Within r²SCAN, IrAl3 [P63/mmc] (Na3As-type structure, in shear on (0001) along [-12-10], other stresses relaxed) is found to have a length of the most stretched Ir–Al bond at 17.5% shear strain of 3.055 Å.